Task: estimate the BEEF-vdW on rev-vdW-DF2 geometries result for an ordered monolayer of the thiol C12H26S (R-SH → RS* + ½ H2, R = dodecyl) on (110) face of bare copper (surface density 5.58 molecules per nm², 1 in each cell) (remark: this kind of calculation missed its lab check; without the metal adatoms that real thiolates bind; such changes were mostly too negative; a thicker slab binds a little more weakly).
Answer: change in work function on coating -0.53 eV

Task: estimate the r2SCAN+rVV10 with HSE06 band edges result for interstitial N in MgZnSe2 (space group P-4m2) (an ordered alloy) (remark: a lower state may be missing).
Answer: zero phonon line (hole capture at charge -1) 1.49 eV, relaxation energy (hole capture at charge -1) 0.57 eV, mean phonon energy (hole capture at charge -1) 38 meV, classical barrier to nonradiative capture (hole capture at charge -1) 0.36 eV and emission width at 300 K (hole capture at charge -1) 0.44 eV

Task: estimate the rev-vdW-DF2 result for the band of the O-H stretch of hydrogen-bonded OH bonded to Si (one mode per cell) at the reacting site before the step O-H* + O-MoO2Cl* → (O)2MoO2* + HCl (earlier: MoO2Cl2 binds at O-H and loses Cl as HCl) on silicon (100)-(2×1) surface with one OH group and one hydrogen atom per dimer and the groups lined up on one side of the row (1.2 nm² supercell).
Answer: harmonic wavenumber 3423 cm-1

Task: estimate the r2SCAN+rVV10 result for a Zn atom (in C2H5Zn; bonded to C, and to 3 O of the surface) of the adsorbed product of the step O-H* + ZnEt2 → O-ZnEt* + C2H6 on hydroxyl-terminated monoclinic ZrO2 (-111) (terminal OH: 2.3 nm⁻², bridging OH: 2.3 nm⁻², H2O: 2.3 nm⁻²) (surface coverage 0.75 nm⁻²) (remark: the product may have lower forms).
Answer: bond length Zn-C 1.96 Å, shortest bond length Zn-O (to the surface) 1.97 Å, longest bond length Zn-O (to the surface) 2.26 Å and height above the adsorbate-free surface's top heavy atom 0.3 Å

Q: What does r2SCAN+rVV10 give for wurtzite ZnS with Cd on 4.17% of the cation sites (stress-free, one quasi-random Zn46Cd2S48 cell)?
A: The effective coordination number of Zn is 4.0, the mean bond length of Zn is 2.328 Å, the effective coordination number of Cd is 4.0, the mean bond length of Cd is 2.495 Å, the effective coordination number of S is 4.0 and the mean bond length of S is 2.332 Å.

Task: estimate the optB86b-vdW on r2SCAN geometries result for vacancy-mediated migration of niobium in titanium monosilicide (space group Pnma) (Ti-site substitution plus Ti vacancy, b < c < a cell convention) (remark: not checked against measurements; activation energies built on it missed their lab check).
Answer: migration barrier (along [010]) 3.75 eV, upper bound on the migration barrier (in all three dimensions) 4.24 eV and top of the highest hop in which the guest moves (above the lowest guest-vacancy pair) 3.75 eV

Q: What does r2SCAN (VASP) give for Li interstitial at the (111) intrinsic stacking fault in aluminium nitride (space group F-43m) (charge state +1)?
A: The Bader charge of Li (on the lowest site in the fault) is 0.8 e, the shortest Li-N distance (on the lowest site in the fault) is 1.909 Å, the Bader charge of Li (far from the fault) is 0.8 e and the shortest Li-N distance (far from the fault) is 1.859 Å.

Q: What does rev-vdW-DF2//r2SCAN+rVV10 give for the reaction Zr* + 4 F* + 4 CH3OH(g) → Zr(OCH3)4(g) + 4 HF(g) at the added Zr atom (originally bonded to 6 F) on β-ZrF4(100) bearing one additional ZrF4 unit (surface unit cell of 1.54 nm²) (remark: r2SCAN+rVV10 missed its lab check on which materials etch)?
A: The overall reaction energy per atom removed is 3.15 eV.

Task: estimate the r2SCAN + harmonic transition-state theory result for a Si dangling bond (backed by three Si, a centre of the Pb family) near the interface of SiO2 on Si0.75Ge0.25(110) strained to Si (0.9 Å into the Si0.75Ge0.25 from interface 1, total charge 0, reaction: Si-H + H2O → Si-OH + H2) (remark: one path at one site in one model; only H's modes are counted; no tunnelling; not checked against measurements).
Answer: kinetic isotope effect on the forward rate, hydrogen over deuterium (at 125 °C) 4.2, kinetic isotope effect on the forward rate, hydrogen over deuterium (at 400 °C) 2.6, kinetic isotope effect on the reverse rate, hydrogen over deuterium (at 125 °C) 1.9 and kinetic isotope effect on the reverse rate, hydrogen over deuterium (at 400 °C) 2.0

Task: estimate the HSE06-D3//r2SCAN+rVV10 result for acetic acid adsorbed on GaN(10-10), with one OH on each top Ga and one H on each top N (coverage 1.01 per nm², intact) (remark: not checked against measurements).
Answer: adsorption energy (negative if bound) -0.95 eV

Task: estimate the LAK ΔSCF on r2SCAN geometries result for an O atom (neighbours Ga at 1.84 Å (which has 4 O), Zn at 1.98 Å (4 O), Ga at 2.01 Å (5 O), Zn at 2.16 Å (5 O)) in amorphous In-Ga-Zn oxide (In:Ga:Zn = 1:3:2) (defect-free, quenched sample 6) (remark: not checked against measurements; a learned potential made the glass).
Answer: core-level O 1s binding-energy shift (relative to its element's mean in the defect-free film) 0.41 eV

Task: estimate the optB88-vdW//rev-vdW-DF2 result for CH2CHCH2* → CH2CHCH* + H* on the Al-terminated NiAl(100) surface (remark: not checked against measurements).
Answer: reaction energy (each species adsorbed separately) -0.06 eV

Task: estimate the r²SCAN result for an O atom (bonded to 1 In, 1 Ga and 1 Zn; 2.50 Å from the defect) at an O vacancy with one H 2.7 Å away (charge -1; as H on metal; the missing O was bonded to 2 In and 1 Zn; the metals nearest to the vacant site are Zn at 1.7 Å, In at 1.7 Å, In at 2.3 Å, Zn at 3.2 Å and In at 3.3 Å) in low-density a-InGaZnO4 (ρ = 5.53 g/cm³) (remark: such values missed their lab check; a learned potential made the glass; metals trap two of the electrons, and in HSE06 such forms are almost never as stable as charge +1).
Answer: quadrupole coupling C_Q of ¹⁷O 5.54 MHz and field-gradient asymmetry η 0.39

Q: What does r2SCAN with half a core hole give for an O atom (neighbours Ga at 1.83 Å (which has 4 O), Zn at 1.94 Å (4 O), Zn at 2.02 Å (4 O); 3.4 Å from the defect) at an O vacancy (charge 0; the missing O was bonded to 1 Ga and 3 Zn; nearest metals Ga at 1.6 Å, Zn at 1.8 Å, Zn at 2.5 Å, Zn at 2.7 Å and Ga at 3.6 Å) in amorphous ternary oxide containing gallium and zinc in a mole ratio of 1 to 1 (spectrum broadened by 1 eV, photon energies calibrated using the experimental ZnO peak) (remark: not checked against measurements; a learned potential made the glass)?
A: The peak cross-section of the O K-edge absorption (1st of 3 peaks) is 0.97 Mb, the peak cross-section of the O K-edge absorption (2nd of 3 peaks) is 0.92 Mb and the peak cross-section of the O K-edge absorption (3rd of 3 peaks) is 0.78 Mb.

Task: estimate the harmonic transition-state theory on rev-vdW-DF2 result for the surface reaction CH2_ads → CH_ads + H_ads on Ti5Si3(0001), Si/Ti termination (remark: this method missed its lab check on barriers; the program warned about an electronic state).
Answer: log10 of the forward rate constant in s⁻¹ (200 °C) 7.9, log10 of the forward rate constant in s⁻¹ (300 °C) 8.8, log10 of the forward rate constant in s⁻¹ (400 °C) 9.3 and log10 of the backward rate constant in s⁻¹ (300 °C, per site at unit coverages) -0.3

Q: What does r2SCAN+rVV10//rev-vdW-DF2 give for adsorbed Al(CH3)3 on Me-amd-precovered (2.5 nm⁻²) Al/Sc-terminated Al3Sc(111) (2.03 nm² cell, Me-amd: N,N'-dimethylacetamidinate) (remark: the same calculation in rev-vdW-DF2 missed its lab check on clean surfaces; the layer rearranges into a higher form than its reference, and a lower one may exist; the clean surface's cell may differ in width)?
A: The change in adsorption energy from the clean surface (positive if weaker) is 0.07 eV.

Q: What does r²SCAN give for cubic SrTiO3 (Pm-3m) with a 12.5% Y fraction on the Sr sublattice (2.1×10²¹ cm⁻³) (periodic arrangement of neutral dopant atoms, cell size and shape as in the undoped r2SCAN bulk) (remark: not checked against measurements; forms that distort the whole host were lower)?
A: The change from spin-orbit coupling in the Fermi level's depth in the band (undoped host with as many electrons in rigid bands) is 0.010 eV.

Q: What does r²SCAN give for an added chlorine atom in amorphous Ru72B28 (mean across simulation cells, at the energetically most favorable site) (remark: a most stable site has a host atom moved to another place, and a lower one may have been missed; a learned potential made the glass)?
A: The distance from Cl to the nearest host atom is 2.29 Å and the coordination number of Cl is 6.

Q: What does PBEsol ΔSCF on HSE06 geometries give for a Hf atom (bonded to 6 O at 2.02 to 2.39 Å and 1 N at 2.10 Å; bonded to the added N; 1.3 Å into the monoclinic HfO2 from the interface) at an O vacancy with added N (charge -1; 0.3 Å into the monoclinic HfO2 from the interface) in a stack of (001)-oriented monoclinic HfO2 on amorphous SiO2 (remark: atoms' shifts narrowly missed their lab check; one small model of the interface; the frozen core made Hf's shifts 21% too large in test molecules)?
A: The core-level Hf 4f binding-energy shift (relative to the mean line inside the monoclinic HfO2 without the defect) is -0.53 eV, the initial-state part of the Hf 4f shift (relative to the mean line inside the monoclinic HfO2 without the defect) is -0.58 eV and the final-state (screening) part of the Hf 4f shift (relative to the mean line inside the monoclinic HfO2 without the defect) is 0.05 eV.

Q: What does BEEF-vdW on rev-vdW-DF2 geometries give for an ordered monolayer of the thiol C10H5F17S (R-SH → RS* + ½ H2, R = 1H,1H,2H,2H-perfluorodecyl) on unpassivated tetragonal W2N(001) slab with the β-Mo2N structure (surface density 2.73 molecules per nm², 1 in each cell) (remark: this kind of calculation missed its lab check; such changes were mostly too negative)?
A: The change in work function on coating is 0.76 eV.

Q: What does optB88-vdW//rev-vdW-DF2 give for NH2NH adsorbed on Rh(111) precovered with 1.9 (MeCp) per nm² (1.57 nm² cell) (remark: the same calculation in rev-vdW-DF2 missed its lab check on clean surfaces; the clean surface's cell may differ in width)?
A: The change in adsorption energy from the clean surface (positive if weaker) is 0.35 eV.

Task: estimate the PBE0-D3(BJ)//ωB97X-D3(BJ) result for the gas-phase ligand exchange NbBr5 + SiH(CH3)3 → NbHBr4 + SiBr(CH3)3 (remark: not checked against measurements).
Answer: activation enthalpy at 298 K (from separated reactants, singlet path) 28.1 kJ/mol

Q: What does r2SCAN+rVV10 give for the band of the Si-O stretch of OH bonded to Si (the higher in wavenumber of 2 such; 2 modes per cell) at the reacting site after the step O-H* + Hf(NEtMe)4 → O-Hf(NEtMe)3* + HNEtMe on amorphous SiO2 with 4.1 OH per nm² (1.5 nm² cell) (remark: one small patch, and a learned potential made the glass; the product may have lower forms)?
A: The mean length of the stretching bonds is 1.608 Å, the Cartesian force constant between the bond's two atoms (along the bond) is 28.5 eV/Å² and the share of the named motion in the band is 69 %.

Q: What does LDA give for sphalerite-structure AlN:(Sr,Ti) with 16.7 at.% Sr and 16.7 at.% Ti relative to all cations (zero stress, one Al32Sr8Ti8N48 special quasirandom structure (SQS)) (remark: not checked against measurements)?
A: The lattice constant a is 4.546 Å.

Q: What does TASK on r2SCAN+rVV10 geometries give for 2H-MoS2 (space group P63/mmc) doped with 2.3×10²¹ cm⁻³ iodine occupying 6.25% of the sulfur sites (layered bulk crystal, periodic neutral dopants, pristine r2SCAN+rVV10 cell, no SOC) (remark: not checked against measurements; its carriers are neither clearly free nor bound)?
A: The shift of the valence band edge on doping (aligned at the host's cores) is 0.021 eV, the spectral weight kept by the valence band edge is 93 %, the share of the valence band edge on I is 0.4 %, the shift of the conduction band edge on doping (aligned at the host's cores) is -0.224 eV, the spectral weight kept by the conduction band edge is 85 % and the share of the conduction band edge on I is 5.2 %.

Q: What does RPBE//rev-vdW-DF2 give for bromine transfer to the surface (SiBr2* → SiBr* + Br*) on Si-terminated NbSi2(10-12) with an initial Si adatom density of 15.6 nm⁻² (1.53 nm² surface supercell) (remark: the layer has a lower arrangement that the search missed; the surface itself rearranges; the layer is metastable)?
A: The energy of the transition state relative to the gas-phase reactant is -1.15 eV and the energy of the transition state less that on the clean surface, both relative to the gas is 0.01 eV.

Task: estimate the r2SCAN with semicore states result for an O atom (bonded to 2 In and 1 Zn at 1.90 to 2.14 Å) in a-InGaZnO (In:Ga:Zn = 10:1:1) (melt-quench model no. 5, without defects) (remark: such values missed their lab check; a learned potential made the glass).
Answer: quadrupole coupling C_Q of ¹⁷O -5.95 MHz

Task: estimate the HSE06 result for Hf0.5Zr0.5O2 (polar orthorhombic, No. 29) doped with Sr and Ta on 3.12% and 6.25% of the cation sites respectively (zero stress, one Zr15Hf14Ta2SrO64 special quasirandom structure (SQS)) (remark: not checked against measurements).
Answer: computed band gap (counting any defect levels) 5.3 eV

Q: What does r2SCAN ΔSCF on r2SCAN+rVV10 geometries give for an N atom (bonded to 2 C and Hf) of intact adsorbed HfCp(NMe2)3 on clean (111) surface of iridium (surface coverage 0.98 nm⁻²) (remark: not checked against measurements; partly dissociated, with a bond stretched by over 18%; the hole is probably overscreened in this small cell; a charge-transfer final state, so the main line may lie higher)?
A: The core-level N 1s binding-energy shift (relative to N bonded to 2 C and Hf in gaseous HfCp(NMe2)3, a mean over 3 such atoms, after adding the adsorbate-free surface's work function) is 0.27 eV and the final-state (screening) part of the N 1s shift (relative to N bonded to 2 C and Hf in gaseous HfCp(NMe2)3, a mean over 3 such atoms, after adding the adsorbate-free surface's work function) is -1.57 eV.

Task: estimate the r2SCAN+rVV10 on rev-vdW-DF2 geometries result for an ordered monolayer of the alkene C14H28 (C-H* + R-CH=CH2 → C-CH2CH2R*, R = dodecyl) on diamond(111), with one H on each top C atom (remark: this kind of calculation missed its lab check).
Answer: packing density with the lowest energy per molecule (out of 3.65, 4.56 and 5.21) 4.56 molecules/nm²

Q: What does r²SCAN give for a near-interface V_O–H complex for a-Al2O3 on ZnO(11-20) (0.5 Å into the a-Al2O3 from interface 1) (remark: one site in one model; the passivant doesn't stay bonded at the defect; its depth differs with its charge; this method missed its lab check)?
A: The O-H bond length (charge state +3) is 0.983 Å, the harmonic O-H stretch wavenumber (charge state +3) is 3344 cm-1, the anharmonic O-H stretch wavenumber (charge state +3) is 3040 cm-1, the harmonic O-D stretch wavenumber (charge state +3) is 2435 cm-1 and the anharmonic O-D stretch wavenumber (charge state +3) is 2275 cm-1.

Q: What does LAK on r2SCAN geometries give for an O atom (bonded to 2 Ga and 1 Zn; 3.55 Å from the defect) at an O vacancy holding two H (charge +2; as one H on metal and a hydroxyl; the missing O was bonded to 2 In and 2 Zn; nearest metals Zn at 1.9 Å, In at 2.2 Å, In at 2.5 Å, Zn at 2.6 Å and Ga at 3.3 Å) in a-InGaZnO (In:Ga:Zn = 1:1:2) (remark: such values missed their lab check; a learned potential made the glass)?
A: The quadrupole coupling C_Q of ¹⁷O is 4.46 MHz.